[GAM] CdZn3S4 (010) (Cm, No. 8), 5.8 Å film: ionization energy = 6.2 eV
[DFT-HSE06] HfZr2Rh2NiAl3 (010) (Amm2, No. 38), 6.1 Å film (remark: doubtful): electronic DOS in a window of about ±0.2 eV centered on the Fermi energy = 0.734 states/eV per atom
[r2SCAN+SOC] NbMoSe3Te (P-3m1, No. 164): electronic DOS in a window of about ±0.4 eV centered on the Fermi energy = 0.421 states/eV per atom
[r2SCAN+SOC] Y4P3Se (I4/mmm, No. 139), Y-site Bi (Bi_Y) (next to 5 P and 1 Se), 1 in 16: electronic DOS in a window of about ±0.4 eV centered on the Fermi energy = 0.215 states/eV per atom
[r2SCAN+rVV10] HfB12 (001) (Fm-3m, No. 225), 11.0 Å film: electronic DOS in a window of about ±0.2 eV centered on the Fermi energy = 0.144 states/eV per atom
[DFT-r2SCAN] Y3NiIn5 (P31m, No. 157), neutral vacancy on the In sublattice (V_In) (12-fold site), 27-atom cell, from the pure elements: defect formation enthalpy ΔHf = 1.9 eV
[DFT-PBEsol] Cu2ZnGeTe4 (I-4), Fe substituting for Ge, 1 in 4 (remark: doubtful: the moment doesn't fit the electron count, so bands are partly filled on this k-mesh): net spin magnetization integrated over the cell = 3.778 Bohr magnetons, max. atomic spin moment ms = 3.065 Bohr magnetons
[DFT-r2SCAN] YTi2Rh2 (I4/mmm, No. 139), neutral Ti antisite on the Rh site (Ti_Rh), 25-atom cell, from the pure elements: defect formation enthalpy ΔHf = 2.8 eV
[DFT-r2SCAN] YSc2N (11-20) (R-3m, No. 166), 8.1 Å film: average nearest-neighbour interatomic distance = 2.430 Å, height difference between the highest and lowest nuclei in the film = 7.052 Å, shortest interatomic distance = 2.026 Å
[DFT-PBEsol] Ba2LaCu5S6 (C2/m): lattice parameter along the a axis = 13.55 Å, unit-cell parameter b = 4.036 Å, unit cell dimension c = 10.18 Å
[DFT-r2SCAN] NbCoGe (11-20) (P63mc, No. 186), 8.0 Å film: surface energy σ = 2.5 J m⁻²
[HISS] NiAu2Zn3 (P4/mmm, No. 123): electronic DOS in a window of about ±0.4 eV centered on the Fermi energy = 0.249 states/eV per atom
[DFT-HSE06] Ga2Sc3AlN4P2 (Cm, No. 8): theoretical bandgap energy = 1.6 eV
[DFT-r2SCAN] MgMn2SnO6 (R3, No. 146): max. atomic spin moment ms = 4.086 Bohr magnetons
[SevenNet-0 (machine-learned potential)] BaTiH4 (R-3m, No. 166), neutral vacancy on the H sublattice (V_H) (9-fold site), 42-atom cell, from the pure elements (remark: doubtful: the cells may differ in a second way, such as a distortion that only some of them made, so their differences needn't come from the stated change): defect formation enthalpy ΔHf = -0.5 eV
[HSEsol] Fe5Co6Al (001) (Immm, No. 71), 17.9 Å film: net magnetic moment μ = 2.1 μB/atom
[r2SCAN+SOC] Ti2TaAl3 (010) (Cmmm, No. 65), 17.8 Å film: theoretical bandgap energy = 0.0 eV
[SevenNet-0 (machine-learned potential)] Ta2W2SSe7 (P3m1, No. 156), neutral vacancy on the Ta sublattice (V_Ta) (site 2 of 2), 48-atom cell, from the pure elements (remark: doubtful: it includes the strain energy of another functional's geometry): defect formation enthalpy ΔHf = 2.5 eV
[DFT-r2SCAN] TaTe4 (C2/c), Ni substituting for Ta, 1 in 6: lattice parameter along the a axis = 9.454 Å, unit-cell parameter b = 9.385 Å, unit cell dimension c = 6.934 Å, average distance from the dopant site to its 8 nearest neighbors = 2.922 Å, ΔV_atom/V_atom = 1.271 %
[BEEF-vdW] ZrTa3Ga2 (110) (Fmm2, No. 42), 6.7 Å film: workfunction = 4.2 eV
[DFT-r2SCAN] Ta5Nb3C8 (P4/mmm, No. 123), neutral vacancy on the Nb sublattice (V_Nb) (site 1 of 2), 32-atom cell: mean outward relaxation of the nearest neighbours around the defect = 0.010 Å, maximum host-atom displacement Δr_max = 0.065 Å
[PET-OMat-S (machine-learned potential)] ZrMoSe3Te (P3m1), S substituting for Se (site 3 of 3), 1 in 12 (remark: doubtful: it includes the strain energy of another functional's geometry): substitution energy = -0.5 eV
[r2SCAN+SOC] Ti2NbCN2 (I4mm), (110) surface, 4.3 Å film: workfunction = 2.9 eV
[r2SCAN+rVV10] SrCa3Cu4 (P3m1, No. 156), Cu-site Ag (Ag_Cu) (site 2 of 4), 1 in 16 (remark: doubtful: it includes the strain energy of another functional's geometry): substitution energy = -0.1 eV